First-principles data

orthorhombic Sr₂CuSn₆ (Amm2) / r2SCAN+rVV10 / elongation of the equilibrium shape 1.08 / flatness of the equilibrium shape 1.032 / share of the equilibrium shape on its main form of face 25 % / mean surface energy of the equilibrium shape 0.71 J/m² / formation energy of a 5 nm particle -0.245 eV per atom / sphericity of the equilibrium shape 0.94
trigonal Mn₂Co₃Al (P3̄m1) / r2SCAN / density 7.63 g/cm³ / energy above competing phases 38 meV/atom / cohesive energy 4.31 eV/atom / states at Fermi level 0.82 per eV per atom
cubic YBi₁₂O₂₀(211) slab (I23) / r2SCAN / surface energy 0.41 J/m²
hexagonal InAlS₃ (P6₁) / r2SCAN+rVV10 / density 3.41 g/cm³ / energy above competing phases 4 meV/atom / cohesive energy 4.13 eV/atom
tetragonal Th₄Si₃S (I4/mmm) / r2SCAN+rVV10 / bulk modulus 99 GPa
triclinic CaZnSi₃O₈ (P1̄) / HSE06 / formation energy -2.81 eV per atom
orthorhombic TbPd₂Ge (Pnma) / r2SCAN / shear modulus 45 GPa / Young's modulus 121 GPa
tetragonal V₂Ru (I4/mmm) / r2SCAN / volume 13.2 Å³ per atom